Crystal & Symmetry & System & measured & Method & Remark & Result \\
\hline
cubic rubidium lithium arsenide (RbLi2As) & Fm-3m & - & - & vdW-DF3-opt1 & without LO-TO splitting & highest optical phonon frequency at Γ 243 cm^-1 \\
In3GaP3As & Amm2 & +3% biaxial strain in the (001) plane & - & DFT-PBEsol & - & lowest ω_opt(Γ) (< 0 if imaginary) 50.59 cm^-1 \\
MgHf2Ir & Fm-3m & - & - & DFT-HSE06 & doubtful: it includes the strain energy of another functional's geometry & E_form -0.39 eV/atom \\
Cu3Au-type Pt3In & - & (111) in-plane biaxial strain of +1.6% & - & HISS & - & mean density of states in a window of roughly ±0.2 eV centred on E_F 0.538 states/eV per atom; average Fermi velocity 5.211 10⁵ m/s; elastic strain energy 8.248 meV per atom; average in-plane stress (tensile positive) 5.043 GPa \\
rhombohedral ordered AlAs0.6P0.4 & R3m & - & - & DFT-r2SCAN & - & average volume per atom 21.9 Å^3/atom \\
hexagonal Fe-Al-Pb compound Fe3Al2Pb & P-6m2 & - & - & DFT-r2SCAN & - & computed VBM–CBM gap 0.00 eV \\
YTi2InC & P4/mmm & - & - & DFT-PBEsol & - & mean density of states in a window of roughly ±0.2 eV centred on E_F 0.817 states/eV per atom; Voigt–Reuss–Hill shear modulus 85.55 GPa; aggregate Young's modulus Y (VRH) 208.8 GPa; elastic stiffness constant C11 264.5 GPa; elastic stiffness constant C12 85.93 GPa; elastic stiffness constant C13 40.45 GPa \\
trigonal ordered Cs3TeSe0.5S0.5 & P3 & - & - & DFT-r2SCAN & without LO-TO splitting & highest optical phonon frequency at Γ 367 cm^-1 \\
triclinic ordered Al0.5In0.5GaS2Se & P1 & uniaxially strained by +2.4% along [010], zero transverse strain & - & DFT-HSE06 & without LO-TO splitting & highest optical phonon frequency at Γ 430 cm^-1 \\
LaYPtPd & F-43m & - & - & DFT-HSE06 & doubtful: it includes the strain energy of another functional's geometry & E_form -1.08 eV/atom \\
tetragonal ordered SrS0.5Se0.5 & P4/mmm & - & - & B3PW91 & - & computed E_g^dir 3.664 eV \\
hexagonal ordered Mg0.5Zn0.5O & P-6m2 & (10-10) in-plane biaxial strain of +1% & Mg0.5Zn0.5O (alloy): band gap 4.5 eV (film, metastable solid solution) & DFT-PBEsol & - & computed VBM–CBM gap 1.22 eV \\
rhombohedral lutetium orthoaluminate & R-3c & - & - & PBEsol+U & - & computed VBM–CBM gap 5.08 eV \\
NiAs-type SnCu & P63/mmc & (10-10) in-plane biaxial strain of -1.2% & - & HSE03 & without LO-TO splitting & highest optical phonon frequency at Γ 237 cm^-1 \\
rhombohedral ordered Mg0.2Cd0.2Zn0.6Te & R3m & - & - & DFT-r2SCAN & - & CBM effective mass 0.12 m₀ \\
tetragonal titanium gallium nitride (Ti6Ga2N) & I4/mmm & - & - & DFT-PBEsol & - & E_form -0.75 eV/atom \\
tetragonal Nb-Ti-Mo compound Nb3TiMo4 & P4/mmm & - & - & HISS & - & average volume per atom 16.2 Å^3/atom \\
PtAg3 & Pm-3m & at 2 GPa & - & DFT (LDA) & - & average Fermi velocity 8.070 10⁵ m/s \\
Ta2Nb2Co4SiGe3 & I-42m & - & - & mBJ & doubtful & hole conductivity effective mass (directional harmonic mean) 0.603 m₀ \\
rhombohedral Ba-Cu-Ga compound BaCuGa2 & R-3m & - & - & PET-OMat-S (machine-learned potential) & - & Voigt–Reuss–Hill shear modulus 22.79 GPa; aggregate Young's modulus Y (VRH) 58.04 GPa; elastic stiffness constant C11 85.69 GPa; elastic stiffness constant C12 31.40 GPa; elastic stiffness constant C13 22.57 GPa; elastic stiffness constant C33 65.06 GPa \\
orthorhombic cesium gold iodide (Cs3Au2I) & Immm & lattice fixed to that of Cs3Au2Br & - & DFT-HSE06 & - & computed E_g^dir 3.300 eV \\
hexagonal silver copper aluminum oxide (AgCuAl2O4) & P-6m2 & - & - & DFT-r2SCAN & - & CBM effective mass 0.78 m₀ \\
Cs4OBrI & I4mm & - & - & MACE-MPA-0 (machine-learned potential) & - & lowest ω_opt(Γ) (< 0 if imaginary) 13.75 cm^-1 \\
monoclinic lutetium dititanate & C2/m & uniaxially strained by +3% along [001], zero transverse strain & - & DFT-HSE06 & - & lowest ω_opt(Γ) (< 0 if imaginary) 100.8 cm^-1 \\
trigonal Y-Au-Ag-Ga compound YAu2AgGa2 & P-3m1 & - & - & DFT-r2SCAN & - & bulk resistivity at room temperature 30.0 uOhm cm \\
rhombohedral Sr-Ir-Zn compound SrIrZn2 & R3m & - & - & SevenNet-l3i5 (machine-learned potential) & without LO-TO splitting & highest optical phonon frequency at Γ 224 cm^-1 \\
SrY2P & R-3m & on the lattice of CaY2P & - & DFT-r2SCAN & - & resistivity–mean free path product in the basal plane 18.68 10⁻¹⁶ Ω m²; ρ × λ parallel to the c axis 75.20 10⁻¹⁶ Ω m² \\
tetragonal moly disilicide & P4/mmm & - & MoSi2 (phase not stated): formation enthalpy -31.4 kcal/mol, or -0.454 eV/atom (298 K, listed as formation energy) & RPA@PBEsol & doubtful: it includes the strain energy of another functional's geometry & E_form -0.03 eV/atom \\
rhombohedral gallium aluminum arsenide (Ga3Al4As7) & R3m & - & - & PET-MAD-S 1.6+D3(BJ) (machine-learned potential) & - & average volume per atom 22.5 Å^3/atom \\
orthorhombic C1 Si5 Sn2 & Cmm2 & - & - & DFT-r2SCAN & without LO-TO splitting & highest optical phonon frequency at Γ 556 cm^-1 \\
VWPt6 & P-6m2 & - & - & DFT-PBEsol & - & bulk resistivity at room temperature 21.1 uOhm cm \\
HfSe2I2 & C2/m & - & - & HSE06+D3 & - & lowest ω_opt(Γ) (< 0 if imaginary) 44.38 cm^-1 \\